Calculated properties

r2SCAN-D4/SMD//B3LYP-D4 with no outer waters predicts that the aqueous conversion of [Co(C4H3O6)(H2O)3] (octahedral, singlet, ligand bound by 1 alcohol O and 2 carboxyl O, protonated at alcohol O) to [Co(C4H3O6)(H2O)3] (octahedral, quintet, ligand bound by 1 alcohol OH and 2 carboxyl O, protonated at coordinated alcohol O) (ligand, in any protonation state: L-tartrate) (remark: not checked against measurements) has a standard Gibbs energy change at 25 °C of 92.1 kJ/mol.
ωB97M-V/SMD//B3LYP-D4 with no outer waters predicts that the aqueous conversion of [Ce(C2H4O7P2)(H2O)4]⁻ (roughly pentagonal bipyramidal, doublet, ligand bound by 3 phosphoryl O, protonated at alcohol O) to [Ce(C2H5O7P2)(OH)(H2O)3]⁻ (octahedral, doublet, ligand bound by 2 phosphoryl O, protonated at alcohol O and phosphoryl O) (balanced by liquid water; ligand, in any protonation state: 1-hydroxyethane-1,1-diphosphonate) (remark: not checked against measurements) has a standard Gibbs energy change at 25 °C of 11.8 kJ/mol.
LC-ωPBE-D3(BJ)/SMD//B3LYP-D4 with no outer waters gives the aqueous conversion of [La(C2H5O7P2)(H2O)5] (distorted dodecahedral, singlet, ligand bound by 3 phosphoryl O, protonated at alcohol O and phosphoryl O) to [La(C2H5O7P2)(H2O)7] (tricapped trigonal prismatic, singlet, ligand bound by 2 phosphoryl O, protonated at alcohol O and phosphoryl O) (balanced by liquid water; ligand, in any protonation state: 1-hydroxyethane-1,1-diphosphonate) (remark: not checked against measurements) a standard Gibbs energy change at 25 °C of 21.4 kJ/mol.
PBE0-D3(BJ)/SMD//B3LYP-D4 with no outer waters gives the aqueous conversion of [Hf(C2O4)2(OH)2(H2O)]²⁻ (pentagonal bipyramidal, singlet, ligand bound by 4 carboxyl O) to [Hf(C2O4)2(OH)2]²⁻ (octahedral, singlet, ligand bound by 4 carboxyl O) (balanced by liquid water; ligand, in any protonation state: oxalate) (remark: not checked against measurements) a standard Gibbs energy change at 25 °C of -10.0 kJ/mol.
ωB97M-V/SMD//B3LYP-D4 with no outer waters predicts that the aqueous conversion of [MoO2(C2HO4)2(C2O4)]²⁻ (distorted octahedral, singlet, ligand bound by 4 carboxyl O, protonated at carboxyl O ×2) to [MoO(C2O4)3]²⁻ (pentagonal bipyramidal, singlet, ligand bound by 6 carboxyl O) (balanced by liquid water; ligand, in any protonation state: oxalate) (remark: not checked against measurements) has a standard Gibbs energy change at 25 °C of 16.2 kJ/mol.
ωB97M-V/SMD//B3LYP-D4 with no outer waters predicts that the aqueous conversion of [Ru(C2H8N2)3]³⁺ (octahedral, doublet, ligand bound by 6 amine N) to [Ru(C2H8N2)2(C2H9N2)(OH)]³⁺ (octahedral, doublet, ligand bound by 5 amine N, protonated at amine N) (balanced by liquid water; ligand, in any protonation state: ethylenediamine) (remark: not checked against measurements) has a standard Gibbs energy change at 25 °C of 31.5 kJ/mol.
LC-ωPBE-D3(BJ)/SMD//B3LYP-D4 with no outer waters gives the aqueous conversion of [Ni(C3H4N2)2(OH)(H2O)3]⁺ (octahedral, triplet, ligand bound by 2 ring N, protonated at ring N ×2) to [Ni(C3H3N2)(C3H4N2)(H2O)4]⁺ (octahedral, triplet, ligand bound by 2 ring N, protonated at ring N) (balanced by liquid water; ligand, in any protonation state: imidazole) (remark: not checked against measurements) a standard Gibbs energy change at 25 °C of 7.6 kJ/mol.
ωB97M-V/SMD//B3LYP-D4 with no outer waters predicts that the aqueous conversion of [Pb(CH2N5)(OH)(H2O)3] (roughly square pyramidal, singlet, ligand bound by 1 ring N) to [Pb(CH2N5)(OH)(H2O)] (trigonal pyramidal, singlet, ligand bound by 1 ring N) (balanced by liquid water; ligand, in any protonation state: 5-aminotetrazolate) (remark: not checked against measurements) has a standard Gibbs energy change at 25 °C of -13.0 kJ/mol.
r2SCAN-D4/SMD//B3LYP-D4 with no outer waters gives the aqueous conversion of [Co(SO4)2(H2O)4]⁻ (octahedral, singlet, ligand bound by 2 sulfuryl O) to [Co(SO4)2(H2O)4]⁻ (octahedral, quintet, ligand bound by 2 sulfuryl O) (ligand, in any protonation state: sulfate) (remark: not checked against measurements) a standard Gibbs energy change at 25 °C of 21.8 kJ/mol.
ωB97M-V/SMD//B3LYP-D4 with 12 explicit outer waters and a learned potential's vibrations gives the aqueous conversion of [Mn(C2H5O7P2)(OH)(H2O)3]⁻ (octahedral, quintet, ligand bound by 2 phosphoryl O, protonated at alcohol O and phosphoryl O) to [Mn(C2H6O7P2)(OH)2(H2O)2]⁻ (octahedral, quintet, ligand bound by 2 phosphoryl O, protonated at alcohol O and phosphoryl O ×2) (balanced by liquid water; ligand, in any protonation state: 1-hydroxyethane-1,1-diphosphonate) (remark: not checked against measurements; unsure by about 10 kJ/mol) a standard Gibbs energy change at 25 °C of 22.0 kJ/mol.
r2SCAN-D4/SMD//B3LYP-D4 with no outer waters predicts that the aqueous conversion of [Cu(H2PO4)3(H2O)2]⁻ (square pyramidal, doublet, ligand bound by 3 phosphoryl O, protonated at phosphoryl O ×6) to [Cu(H2PO4)3(H2O)3]⁻ (octahedral, doublet, ligand bound by 2 phosphoryl O and 1 phosphoryl OH, protonated at coordinated phosphoryl O and phosphoryl O ×5) (balanced by liquid water; ligand, in any protonation state: phosphate) (remark: not checked against measurements) has a standard Gibbs energy change at 25 °C of 34.8 kJ/mol.
PBE0-D3(BJ)/SMD//B3LYP-D4 with no outer waters gives the aqueous conversion of [Mn(C2H7NO)(OH)(H2O)3]⁺ (octahedral, sextet, ligand bound by 1 alcohol OH and 1 amine N, protonated at coordinated alcohol O) to [Mn(C2H7NO)(OH)(H2O)2]⁺ (trigonal bipyramidal, sextet, ligand bound by 1 alcohol OH and 1 amine N, protonated at coordinated alcohol O) (balanced by liquid water; ligand, in any protonation state: ethanolamine) (remark: not checked against measurements) a standard Gibbs energy change at 25 °C of -5.2 kJ/mol.